Calculated properties

We ran B2GP-PLYP-D3(BJ)//ωB97X-D3(BJ) on the gas-phase dissociative electron attachment e⁻ + Li(Me-amd) → Li + Me-amd⁻ (Me-amd: N,N'-dimethylacetamidinato) (remark: not checked against measurements) and found that its thermochemical threshold energy at 0 K is 2.06 eV.
When the gas-phase ion-pair formation e⁻ + BuPO3H2 → CH3CHCH2CH2P(O)(OH)2⁺ (rearranged) + H⁻ + e⁻ (parent molecule: butylphosphonic acid) is calculated with B2GP-PLYP-D3(BJ)//ωB97X-D3(BJ) (remark: not checked against measurements), the thermochemical threshold energy at 0 K is 9.21 eV.
When the Pt⁻ + O2CH channel in DEA to Pt(O2CH) in the gas phase is calculated with B2GP-PLYP-D3(BJ)//ωB97X-D3(BJ) (remark: not checked against measurements), the thermochemical threshold energy at 0 K is 1.17 eV.
When the gas-phase DI process e⁻ + GaCl2(AsH3) → 2e⁻ + GaCl2⁺ + AsH3 is calculated with PBE0-D3(BJ)//ωB97X-D3(BJ) (remark: not checked against measurements), the thermochemical threshold energy at 0 K is 8.58 eV.
When the gas-phase ion-pair formation e⁻ + TiCl3(OSiH3) → TiCl2(OSiH3)⁺ + Cl⁻ + e⁻ is calculated with ωB97M-V//ωB97X-D3(BJ) (remark: not checked against measurements), the thermochemical threshold energy at 0 K is 8.66 eV.
When the gas-phase dissociative ionization e⁻ + [GaI3]2 → GaI3⁺ + GaI3 + 2 e⁻ is calculated with PBE0-D3(BJ)//ωB97X-D3(BJ) (remark: not checked against measurements), the thermochemical threshold energy at 0 K is 10.08 eV.
We ran CCSD(T)//ωB97X-D3(BJ) on the gas-phase dissociative ionization e⁻ + 4-ClC6H4NH2 → C6H5ClN (SMILES [NH]c1ccc(Cl)cc1) + H⁺ + 2 e⁻ (parent molecule: 4-chloroaniline) and found that its thermochemical threshold energy at 0 K is 17.47 eV.
We ran ωB97M-V//ωB97X-D3(BJ) on the gas-phase dissociative ionization e⁻ + Ta(NEtMe) → Ta⁺ + NEtMe + 2 e⁻ (remark: not checked against measurements; an atom's spin-orbit lowering may be too small) and found that its thermochemical threshold energy at 0 K is 11.08 eV.
We ran r²SCAN-D4//ωB97X-D3(BJ) on the gas-phase ion-pair dissociation e⁻ + HSO2 → S(O)H⁺ + O⁻ + e⁻ (remark: not checked against measurements) and found that its thermochemical threshold energy at 0 K is 12.78 eV.
When the Pt(PF3)2⁺ + PF3⁻ channel in the electron-impact ion-pair dissociation of gas-phase Pt(PF3)3 is calculated with ωB97M-V//ωB97X-D3(BJ) (remark: not checked against measurements), the thermochemical threshold energy at 0 K is 10.11 eV.
When the gas-phase dissociative electron attachment e⁻ + SeMeCl → SeCl + CH3⁻ is calculated with PBE0-D3(BJ)//ωB97X-D3(BJ) (remark: not checked against measurements), the thermochemical threshold energy at 0 K is 2.65 eV.
When the gas-phase EI fragmentation TiF4(PH3) + e⁻ → [TiF3(PH3)]⁺ + F + 2e⁻ is calculated with r²SCAN-D4//ωB97X-D3(BJ) (remark: not checked against measurements), the thermochemical threshold energy at 0 K is 12.82 eV.
We ran PBE0-D3(BJ)//ωB97X-D3(BJ) on the gas-phase dissociative ionization e⁻ + Ta(OMe)2 → Ta(OMe) + OCH3⁺ (rearranged) + 2 e⁻ (remark: not checked against measurements; a ground state's spin is unsure) and found that its thermochemical threshold energy at 0 K is 12.62 eV.
When the loss of F⁻ from CF3OCHF2 on gas-phase electron attachment to leave neutral CHF2OCF2 (parent molecule: difluoromethyl trifluoromethyl ether) is calculated with B2GP-PLYP-D3(BJ)//ωB97X-D3(BJ) (remark: not checked against measurements), the thermochemical threshold energy at 0 K is 1.96 eV.
We ran B2GP-PLYP-D3(BJ)//ωB97X-D3(BJ) on the gas-phase dissociative electron attachment e⁻ + Pt(MeCp)Me3 → PtMe3⁻ + MeCp (remark: not checked against measurements) and found that its thermochemical threshold energy at 0 K is 1.54 eV.
We ran CCSD(T)//ωB97X-D3(BJ) on dissociative electron ionisation of an isolated CH2F molecule giving neutral CHF, H⁺ and 2 outgoing electrons (remark: not checked against measurements) and found that its thermochemical threshold energy at 0 K is 17.59 eV.
When the gas-phase ion-pair formation e⁻ + Ta(NEt2)3 → Ta(NEt2)2⁺ (rearranged) + NEt2⁻ + e⁻ is calculated with B2GP-PLYP-D3(BJ)//ωB97X-D3(BJ) (remark: not checked against measurements; a ground state's spin is unsure), the thermochemical threshold energy at 0 K is 8.61 eV.
We ran PBE0-D3(BJ)//ωB97X-D3(BJ) on the gas-phase dissociative ionization e⁻ + MeOH → CH3⁺ + OH + 2 e⁻ (parent molecule: methanol) and found that its thermochemical threshold energy at 0 K is 13.80 eV.
We ran B2GP-PLYP-D3(BJ)//ωB97X-D3(BJ) on dissociative ionization of gaseous SO2I2 by electron impact to give rearranged SOI2⁺, neutral O and 2 outgoing electrons (remark: not checked against measurements) and found that its thermochemical threshold energy at 0 K is 13.08 eV.
We ran PBE0-D3(BJ)//ωB97X-D3(BJ) on the gas-phase dissociative electron attachment e⁻ + IF5 → IF4⁻ + F (remark: not checked against measurements) and found that its thermochemical threshold energy at 0 K is -1.05 eV.
We ran ωB97M-V//ωB97X-D3(BJ) on the gas-phase ion-pair formation e⁻ + Se(SMe)2 → Se(SMe)⁺ + SMe⁻ + e⁻ (remark: not checked against measurements) and found that its thermochemical threshold energy at 0 K is 8.80 eV.
We ran r²SCAN-D4//ωB97X-D3(BJ) on the gas-phase dissociative ionization e⁻ + Si(NMe2)(OEt) → Si(NMe2) + OEt⁺ (rearranged) + 2 e⁻ (remark: not checked against measurements) and found that its thermochemical threshold energy at 0 K is 10.72 eV.
When the gas-phase dissociative electron attachment e⁻ + SH(NEtMe) → S(NEtMe) + H⁻ is calculated with r²SCAN-D4//ωB97X-D3(BJ) (remark: not checked against measurements), the thermochemical threshold energy at 0 K is 2.09 eV.
We ran B2GP-PLYP-D3(BJ)//ωB97X-D3(BJ) on the gas-phase dissociative electron attachment e⁻ + ScH(OMe)2 → ScH(OMe)⁻ + OCH3 (remark: not checked against measurements) and found that its thermochemical threshold energy at 0 K is 4.53 eV.